DFT results

[rev-vdW-DF2] clean rutile GeO2(110), ordered monolayer of the sulfonic acid C6H6O3S (R-SO3H → RSO3* + H*, R = phenyl, H* on a surface anion), 4.2 molecules per nm², 3 per cell (remark: not checked against measurements; sensitive to the slab's thickness; not every molecule is bonded to the surface; protons moved, so the layer isn't quite the equation's product): reaction energy per molecule relative to the uncoated surface and gas-phase molecules (negative = favorable) = -1.96 eV, areal reaction energy ΔE/A (uncoated surface and gas as reference, ΔE < 0 favorable) = -8.2 eV/nm²
[PBEsol on rescaled r²SCAN geometries] Al3Sc in Pm-3m, self-supporting film (orientation (110), thickness 1.3 nm), 9 atomic layers, both faces Al-terminated, with 4.2 H atoms/nm² adsorbed in an ordered layer on the top face, 300 K, current along [001] (remark: not checked against measurements): G_ball/W (ΔEF = -0.2 eV) = 9.11 G₀/nm, G_ball/W (ΔEF = -0.1 eV) = 10.2 G₀/nm, G_ball/W (ΔEF = +0.1 eV) = 9.03 G₀/nm, G_ball/W (ΔEF = +0.2 eV) = 9.04 G₀/nm
[r²SCAN molecular dynamics] surface obtained by adding 8.4 Cl atoms per nm² to bare Cu(110), recoil ejection of Cu from the surface, kick along the outward normal to the Cu atom, which has 7 Cu-Cu and 2 Cu-Cl bonds to the surface and lies 1.82 Å below the highest atom, 0.72 nm² cell at 0 K, one trajectory after a recoil of 6.24 eV, the departing fragment being the kicked atoms with any ligands that hung on them, less any that have broken away: inward force on the departing fragment at 105.14 fs = 1.65 eV/Å, inward force on the departing fragment at 131.29 fs = 0.20 eV/Å, inward force on the departing fragment at 162.55 fs = 2.19 eV/Å
[PBEsol on r²SCAN+rVV10 geometries] short-circuited TiN(111)/ZrO2(001)/TiN(111) capacitor with a polar Pca2_1 film and Ti-terminated electrodes, 8 cation planes thick, rock-salt TiN strained to fit the film, abrupt single-domain model, polarization counted from cubic fluorite, with 1/2 N added for each outermost cation at its top interface, polarized toward the top interface (remark: not checked against measurements): electric field across the film thickness (negative when opposing the polarisation) = -2.1 MV/cm